| formula | space group | system | method | remark | result |
|---|---|---|---|---|---|
| Ti6Ga2C | No. 123 | - | r2SCAN | - | volume 15.1 Å³/atom |
| Cd3BeSe4 | No. 160 | - | PBEsol | - | formation energy -0.54 eV/atom |
| CaBiO2I | No. 63 | - | LDA | doubtful: it includes the strain energy of another functional's geometry | formation energy -2.15 eV/atom |
| Cu3AlNi2O6 | No. 12 | - | SCAN+rVV10 | - | calculated band gap 0.00 eV |
| Hf2CoSn3 | Cmmm | - | SevenNet-0 (machine-learned potential) | - | lowest optical phonon at the zone centre (negative if imaginary) -56.38 cm⁻¹ |
| Cu2TiAs2 | No. 164 | - | HSE06 | - | bulk modulus 115 GPa |
| AlGaP2Te6Se2 | P1 | - | PBEsol | - | shear modulus (Hill average) 12.47 GPa; Young's modulus (Hill average) 31.40 GPa; highest zone-centre vibration of the computed cell 389.1 cm⁻¹; energy of mixing from AlPTe3Se and GaPTe3Se in the P1 structure -0.023 meV/atom; Poisson's ratio (Hill average) 0.259; longitudinal speed of sound in a polycrystal 2.749 km/s |
| TaW3N4 | No. 35 | - | r2SCAN+D3(BJ) | - | density of states within about 0.2 eV of the Fermi level 0.439 states/eV per atom |
| VW2C2 | No. 71 | - | PBEsol+DMFT | - | largest lasting moment of a d shell in the paramagnet 0.129 μB; largest instantaneous moment of a d shell 1.758 μB; mass enhancement of the quasiparticles 1.093 |
| CoRh2Ir | No. 119 | - | SevenNet-l3i5 (machine-learned potential) | - | shear modulus (Hill average) 91.18 GPa; Young's modulus (Hill average) 243.7 GPa; elastic constant C11 313.8 GPa; elastic constant C12 233.8 GPa; elastic constant C13 206.5 GPa; elastic constant C33 316.5 GPa |
| ZnCdSn2O6 | No. 146 | - | r2SCAN | - | lattice constant a 5.400 Å; lattice constant c 14.09 Å; density 7.159 g/cm³; mean distance to the nearest neighbour 2.057 Å |
| Pb3S2Te | P-3m1 | - | r2SCAN | - | volume 29.2 Å³/atom |
| BaLuO6I | No. 149 | biaxially strained by +1% in the (0001) plane | HSE06 | - | volume 16.7 Å³/atom |
| Be2ZnHgS4 | No. 111 | under biaxial strain of +1% in the (001) plane, other dimensions fixed | PBEsol | - | calculated smallest direct gap 1.853 eV |
| AgPdO2 | No. 47 | - | PBEsol | doubtful: two programs disagree under PBEsol; without LO-TO splitting | highest zone-center phonon frequency 548 cm-1 |
| Ca2CdSnN | P4/mmm | - | AM05 | - | density of states within about 0.2 eV of the Fermi level 0.552 states/eV per atom |
| HfMnAu4 | C2/m | - | PBEsol+DMFT | - | largest lasting moment of a d shell in the paramagnet 3.931 μB; largest instantaneous moment of a d shell 4.013 μB |
| Cs2MgCdAs2 | No. 115 | - | r2SCAN | - | formation energy -0.70 eV/atom |
| Ag2CoAl3 | No. 123 | - | MS0 | - | net magnetic moment 0.15 μB/atom |
| ZrNi4Ag | No. 216 | biaxially strained by +1.2% in the (001) plane | PBEsol | - | resistivity times mean free path, ρλ (along c) 12.18 10⁻¹⁶ Ω m²; energy relative to the unstrained cell 3.525 meV/atom; mean in-plane stress, positive in tension 3.591 GPa |
| Ni2Ga2Sn | No. 164 | biaxially strained by -1.5% in the (0001) plane | PBEsol | - | volume 14.8 Å³/atom |
| Ni2VPO7 | No. 8 | - | HISS | - | calculated band gap 4.63 eV |
| SrCdOTe | No. 186 | - | PBEsol | - | volume 25.1 Å³/atom |
| Rb2I2BrCl3 | No. 160 | - | SG4 | - | formation energy -1.08 eV/atom |